Calculated properties

Task: estimate the r²SCAN+rVV10 result for a wurtzite-phase AlN(0001) film with top and bottom WSi2(110) electrodes shorted together (8 cation planes thick, tetragonal WSi2 strained to fit the film, abrupt single-domain model) (remark: this method missed its lab check; an electrode reconstructed; includes any change in the interface's bonding).
Answer: change in electron Schottky barrier height on polarization reversal (P away from minus toward the electrode) -0.32 eV, change in electron Schottky barrier height on polarization reversal, scaled to a thick film (P away from minus toward the electrode) -0.32 eV and effective screening length λ_eff -0.010 Å

Task: estimate the r²SCAN+rVV10 result for a ferroelectric Pca2_1 Hf0.5Zr0.5O2(001) film sandwiched between Ru(0001) electrodes under short-circuit conditions (d = 8 cation planes, ordered cation sublattice, hcp Ru strained to be commensurate with the film, one domain, abrupt junctions, P referred to the cubic fluorite parent phase) (remark: this method missed its lab check; the electrode is strained by up to 5.9%; includes any change in the interface's bonding).
Answer: change in electron Schottky barrier height on polarization reversal (P away from minus toward the electrode) -0.21 eV, change in electron Schottky barrier height on polarization reversal, scaled to a thick film (P away from minus toward the electrode) -0.19 eV and effective screening length λ_eff -0.016 Å

Q: What does PBEsol on r²SCAN+rVV10 geometries give for a ferroelectric Pca2_1 ZrO2(001) film sandwiched between Pt(111) electrodes under short-circuit conditions (sharp-interface monodomain model, 8 cation planes, fcc Pt strained to the film's in-plane cell, cubic fluorite reference for P) (remark: the same calculation in r2SCAN+rVV10 missed its lab check; the electrode is strained by up to 5.3%; an electrode reconstructed; includes any change in the interface's bonding)?
A: The change in electron Schottky barrier height on polarization reversal (P away from minus toward the electrode) is -0.09 eV.

Task: estimate the spin-polarized r²SCAN+rVV10 on geometries relaxed without spin result for a shorted capacitor of tetragonal (P4mm) PbZr0.5Ti0.5O3 (001) between RuO2-ended SrRuO3(001) electrodes (17 cation planes thick, ending in PbO, ordered alloy, cubic perovskite SrRuO3 strained to fit the film, abrupt single-domain model) (remark: the same calculation in r2SCAN+rVV10 missed its lab check; sensitive to spin; includes any change in the interface's bonding).
Answer: change in electron Schottky barrier height on polarization reversal (P away from minus toward the electrode) 1.44 eV

Q: What does spin-polarized r²SCAN+rVV10 on geometries relaxed without spin give for a shorted capacitor of wurtzite Al0.67Sc0.33N (0001) between Pt(111) electrodes (8 cation planes thick, ordered alloy with zigzag chains of the rarer cation, at -2% biaxial strain, fcc Pt strained to fit the film, abrupt single-domain model) (remark: the same calculation in r2SCAN+rVV10 missed its lab check; includes any change in the interface's bonding)?
A: The change in electron Schottky barrier height on polarization reversal (P away from minus toward the electrode) is -0.41 eV.

Q: What does TASK on r²SCAN+rVV10 geometries give for a (0001) slab of AlN in the wurtzite structure between the SrO faces of shorted SrMoO3(001) electrodes (8 cation planes thick, cubic perovskite SrMoO3 strained to fit the film, single domain) (remark: the same calculation in r2SCAN+rVV10 missed its lab check; an electrode reconstructed; an interface reacted; sensitive to spin; includes any change in the interface's bonding)?
A: The change in electron Schottky barrier height on polarization reversal (P away from minus toward the electrode) is 3.91 eV.

Q: What does LDA on r²SCAN+rVV10 geometries give for a P4mm PbTiO3(001) ferroelectric capacitor with RuO2-terminated SrRuO3(001) top and bottom electrodes in short circuit (monodomain ferroelectric of 17 cation planes with PbO terminations, cubic-perovskite-type SrRuO3 epitaxially strained to it, atomically sharp interfaces) (remark: the same calculation in r2SCAN+rVV10 missed its lab check; a band edge is near the Fermi level in r2SCAN+rVV10, so carriers may spill into the film; includes any change in the interface's bonding)?
A: The change in electron Schottky barrier height on polarization reversal (P away from minus toward the electrode) is 1.16 eV.

Task: estimate the RPBE on r²SCAN+rVV10 geometries result for a shorted capacitor of polar (Pca21) Hf0.5Zr0.5O2 (001) between Mo(110) electrodes (8 cation planes thick, ordered alloy, bcc Mo strained to fit the film, abrupt single-domain model, polarization counted from cubic fluorite, with 1/2 O added and 1/2 H added for each outermost cation at its top interface, at the top electrode) (remark: the same calculation in r2SCAN+rVV10 missed its lab check; includes any change in the interface's bonding).
Answer: change in electron Schottky barrier height on polarization reversal (P away from minus toward the electrode) 0.29 eV

Q: What does PBEsol with a finer k-mesh on r²SCAN+rVV10 geometries give for a shorted capacitor of wurtzite AlN (0001) between Hf(0001) electrodes (8 cation planes thick, hcp Hf strained to fit the film, single domain) (remark: the same calculation in r2SCAN+rVV10 missed its lab check; an interface reacted; includes any change in the interface's bonding)?
A: The change in electron Schottky barrier height on polarization reversal (P away from minus toward the electrode) is -0.37 eV.

Q: What does PBEsol on r²SCAN+rVV10 geometries give for a TaN(001)/Pca2_1-HfO2(001)/TaN(001) capacitor under short-circuit boundary conditions (8 cation layers, rock-salt TaN strained to match the film, abrupt interfaces, single domain, polarization referenced to cubic fluorite) (remark: the same calculation in r2SCAN+rVV10 missed its lab check; the electrode is strained by up to 6.4%; an electrode reconstructed; includes any change in the interface's bonding)?
A: The change in electron Schottky barrier height on polarization reversal (P away from minus toward the electrode) is 0.69 eV.

Q: What does RPBE on r²SCAN+rVV10 geometries give for a ferroelectric Pca2_1 ZrO2(001) film sandwiched between W(110) electrodes under short-circuit conditions (abrupt single-domain model, 6 cation planes across the film, bcc W lattice-matched to the film by strain, cubic fluorite as the polarization reference) (remark: the same calculation in r2SCAN+rVV10 missed its lab check; the film is so thin that its interfaces distort its middle; includes any change in the interface's bonding)?
A: The change in electron Schottky barrier height on polarization reversal (P away from minus toward the electrode) is -0.15 eV.

Q: What does PBEsol on r²SCAN+rVV10 geometries give for a ferroelectric Pca2_1 HfO2(111) film sandwiched between Ru(0001) electrodes under short-circuit conditions (6-cation-layer monodomain film, sharp interfaces, hcp Ru electrodes strained to the film lattice, P referenced to cubic fluorite) (remark: the same calculation in r2SCAN+rVV10 missed its lab check; includes any change in the interface's bonding)?
A: The change in electron Schottky barrier height on polarization reversal (P away from minus toward the electrode) is -0.18 eV.

Task: estimate the r²SCAN+rVV10 result for a ferroelectric Pca2_1 ZrO2(001) film sandwiched between Zr-terminated ZrN(111) electrodes under short-circuit conditions (8 cation layers, rock-salt ZrN strained to match the film, abrupt interfaces, single domain, polarization referenced to cubic fluorite) (remark: this method missed its lab check; the electrode is strained by up to 6.2%; a band edge is near the Fermi level in r2SCAN+rVV10, so carriers may spill into the film; includes any change in the interface's bonding).
Answer: change in electron Schottky barrier height on polarization reversal (P away from minus toward the electrode) 0.39 eV, change in electron Schottky barrier height on polarization reversal, scaled to a thick film (P away from minus toward the electrode) 0.45 eV and effective screening length λ_eff 0.037 Å

Q: What does spin-polarized r²SCAN+rVV10 on geometries relaxed without spin give for a shorted capacitor of wurtzite Al0.67Sc0.33N (0001) on Pt(111) and under Al(111) (8 cation planes thick, ordered alloy with zigzag chains of the rarer cation, fcc Pt and fcc Al strained to fit the film, abrupt single-domain model, at the bottom electrode) (remark: the same calculation in r2SCAN+rVV10 missed its lab check; an electrode reconstructed; includes any change in the interface's bonding)?
A: The change in electron Schottky barrier height on polarization reversal (P away from minus toward the electrode) is -0.53 eV.

Q: What does RPBE on r²SCAN+rVV10 geometries give for a shorted capacitor of wurtzite AlN (0001) between NbO2-ended SrNbO3(001) electrodes (8 cation planes thick, cubic perovskite SrNbO3 strained to fit the film, abrupt single-domain model) (remark: the same calculation in r2SCAN+rVV10 missed its lab check; the electrode is strained by up to 5.7%; an electrode reconstructed; includes any change in the interface's bonding)?
A: The change in electron Schottky barrier height on polarization reversal (P away from minus toward the electrode) is 0.36 eV.

Q: What does RPBE on r²SCAN+rVV10 geometries give for a P4mm KNbO3(001) ferroelectric capacitor with SrO-terminated SrVO3(001) top and bottom electrodes in short circuit (monodomain ferroelectric of 17 cation planes with NbO2 terminations, cubic-perovskite-type SrVO3 epitaxially strained to it, atomically sharp interfaces) (remark: the same calculation in r2SCAN+rVV10 missed its lab check; sensitive to the k-mesh; carriers spilled into the film in r2SCAN+rVV10, so barriers and fields reflect a pinned band edge, not the interface; includes any change in the interface's bonding)?
A: The change in electron Schottky barrier height on polarization reversal (P away from minus toward the electrode) is 0.12 eV.

Q: What does RPBE on r²SCAN+rVV10 geometries give for the short-circuited Pt/BaTiO3/Pt heterostructure (tetragonal P4mm film, all layers (001)-oriented) (17 cation-containing layers, TiO2 facing the electrodes, film at -2% equibiaxial strain, face-centred cubic Pt strained into registry with it, atomically abrupt, monodomain) (remark: the same calculation in r2SCAN+rVV10 missed its lab check; sensitive to the k-mesh; carriers spilled into the film in r2SCAN+rVV10, so barriers and fields reflect a pinned band edge, not the interface; includes any change in the interface's bonding)?
A: The change in electron Schottky barrier height on polarization reversal (P away from minus toward the electrode) is 0.69 eV.

Task: estimate the RPBE on r²SCAN+rVV10 geometries result for a shorted capacitor of tetragonal (P4mm) PbTiO3 (001) between Pt(001) electrodes (17 cation planes thick, ending in PbO, fcc Pt strained to fit the film, abrupt single-domain model, with Sr in place of all the outermost cations at its top interface, at the bottom electrode) (remark: the same calculation in r2SCAN+rVV10 missed its lab check; carriers spilled into the film in r2SCAN+rVV10, so barriers and fields reflect a pinned band edge, not the interface; includes any change in the interface's bonding).
Answer: change in electron Schottky barrier height on polarization reversal (P away from minus toward the electrode) 0.25 eV

Q: What does spin-polarized r²SCAN+rVV10 on geometries relaxed without spin give for the short-circuited Ir/PbTiO3/Ir heterostructure (tetragonal P4mm film, all layers (001)-oriented) (17 cation planes thick, ending in TiO2, fcc Ir strained to fit the film, abrupt single-domain model) (remark: the same calculation in r2SCAN+rVV10 missed its lab check; carriers spilled into the film in r2SCAN+rVV10, so barriers and fields reflect a pinned band edge, not the interface; includes any change in the interface's bonding)?
A: The change in electron Schottky barrier height on polarization reversal (P away from minus toward the electrode) is 0.88 eV.

Task: estimate the spin-polarized r²SCAN+rVV10 on geometries relaxed without spin result for a shorted capacitor of tetragonal (P4mm) BaTiO3 (001) between TiN(001) electrodes (17 cation planes thick, ending in BaO, rock-salt TiN strained to fit the film, abrupt single-domain model) (remark: the same calculation in r2SCAN+rVV10 missed its lab check; the electrode is strained by up to 6.1%; carriers spilled into the film in r2SCAN+rVV10, so barriers and fields reflect a pinned band edge, not the interface; includes any change in the interface's bonding).
Answer: change in electron Schottky barrier height on polarization reversal (P away from minus toward the electrode) -0.46 eV

Q: What does RPBE on r²SCAN+rVV10 geometries give for the LaNiO3(001)/Pca2_1-ZrO2(001)/LaNiO3(001) heterostructure in short circuit with LaO electrode termination at both interfaces (8 cation planes thick, cubic perovskite LaNiO3 strained to fit the film, abrupt single-domain model, polarization counted from cubic fluorite) (remark: the same calculation in r2SCAN+rVV10 missed its lab check; the electrode is strained by up to 5.7%; an electrode reconstructed; includes any change in the interface's bonding)?
A: The change in electron Schottky barrier height on polarization reversal (P away from minus toward the electrode) is 0.28 eV.

Task: estimate the PBEsol on r²SCAN+rVV10 geometries result for the short-circuited Pt/PbZr0.5Ti0.5O3/Pt heterostructure (tetragonal P4mm film, all layers (001)-oriented) (17 cation planes thick, ending in (Zr,Ti)O2, ordered alloy, fcc Pt strained to fit the film, abrupt single-domain model) (remark: the same calculation in r2SCAN+rVV10 missed its lab check; includes any change in the interface's bonding).
Answer: change in electron Schottky barrier height on polarization reversal (P away from minus toward the electrode) 0.40 eV

Q: What does LDA on r²SCAN+rVV10 geometries give for the short-circuited Al/KNbO3/Al heterostructure (tetragonal P4mm film, all layers (001)-oriented) (17 cation planes thick, ending in NbO2, fcc Al strained to fit the film, abrupt single-domain model) (remark: the same calculation in r2SCAN+rVV10 missed its lab check; sensitive to the k-mesh; carriers spilled into the film in r2SCAN+rVV10, so barriers and fields reflect a pinned band edge, not the interface; includes any change in the interface's bonding)?
A: The change in electron Schottky barrier height on polarization reversal (P away from minus toward the electrode) is -0.03 eV.

Q: What does PBEsol on r²SCAN+rVV10 geometries give for a capacitor stack at 0 V (film: wurtzite Al0.67Sc0.33N (0001), both electrodes: Re (0001)) (t = 8 cation layers, cation-ordered alloy (minority species in zigzag chains), Re (hcp) lattice-matched to the film by straining the metal, abrupt monodomain model) (remark: the same calculation in r2SCAN+rVV10 missed its lab check; includes any change in the interface's bonding)?
A: The change in electron Schottky barrier height on polarization reversal (P away from minus toward the electrode) is -0.12 eV.